Calculated properties

When a bismuth substitutional on tin (site 3 of 3) in ordered Sn0.25Si0.25Ge0.5 in P3m1, #156 (on 1 of 9 sublattice sites) is calculated with PET-MAD-S 1.6 (machine-learned potential), the substitutional energy is 0.83 eV. We ran PBE+D3(BJ) on an aluminum substitutional on tin (site 2 of 2) in ordered TiSnS3.5Se0.5 in P3m1, #156 (on 1 of 6 sublattice sites) and found that its substitutional energy is -0.87 eV. When a cobalt substitutional on silicon (site 2 of 8) in GeSi2 in P1, #1 (on 1 of 16 sublattice sites) is calculated with DFT (PBE), the substitutional energy is 1.36 eV. When Sn substituting for Na in NaH in Fm-3m (1 in 16) is calculated with optB88-vdW (remark: doubtful: it includes the strain energy of another functional's geometry), the substitutional energy is 3.56 eV. When a tin substitutional on gallium in ordered Ga0.5Al0.5Bi in P-4m2, #115 (on 1 of 8 sublattice sites) is calculated with optB88-vdW (remark: doubtful: it includes the strain energy of another functional's geometry), the substitutional energy is 0.26 eV. When Pd substituting for Ge in SiGeO4 in Cmmm (1 in 4) is calculated with DFT (PBEsol) (remark: doubtful: it includes the strain energy of another functional's geometry), the substitutional energy is 3.92 eV. We ran r2SCAN meta-GGA on a manganese substitutional on lithium in tetragonal LiInO2 (on 1 of 8 sublattice sites) and found that its substitutional energy is 2.22 eV. We ran DFT (PBE) on Ni substituting for Ir in Al2Ir in P4/mmm (1 in 8) and found that its substitutional energy is 0.82 eV. When a zinc substitutional on indium (next to 1 As and 3 P) in In3P2As in P3m1, #156 (on 1 of 12 sublattice sites) is calculated with DFT (PBE), the substitutional energy is 0.55 eV. When a chlorine substitutional on selenium in ordered PbS0.5Se0.5 in R-3m, #166 (on 1 of 7 sublattice sites) is calculated with SevenNet-0 (machine-learned potential), the substitutional energy is -0.90 eV. We ran SevenNet-l3i5 (machine-learned potential) on a strontium substitutional on rubidium in RbZn4As3 in P4/mmm, #123 (on 1 of 4 sublattice sites) and found that its substitutional energy is -0.87 eV. We ran PBE+D3(BJ) on a lead substitutional on magnesium in MgAl4 in P-1, #2 (on 1 of 7 sublattice sites) (remark: doubtful: it includes the strain energy of another functional's geometry) and found that its substitutional energy is 1.00 eV. We ran DFT (PBEsol) on a bismuth substitutional on selenium (next to 3 W) in ordered W0.5Mo0.5SeS in P3m1, #156 (on 1 of 8 sublattice sites) (remark: doubtful: it includes the strain energy of another functional's geometry) and found that its substitutional energy is 2.43 eV. We ran PET-OMAD-S (machine-learned potential) on a niobium substitutional on tungsten (site 3 of 3) in ordered W0.75Mo0.25O3 in P4, #75 (on 1 of 6 sublattice sites) and found that its substitutional energy is -0.10 eV. We ran DFT (PBE) on an indium substitutional on silicon (next to 3 C) in CSi3 in R3m, #160 (on 1 of 21 sublattice sites) and found that its substitutional energy is -0.37 eV. When a sulfur substitutional on carbon (next to 3 Ge and 1 Si) in GeSi3C in P1, #1 (on 1 of 6 sublattice sites) is calculated with DFT (PBEsol), the substitutional energy is -0.57 eV.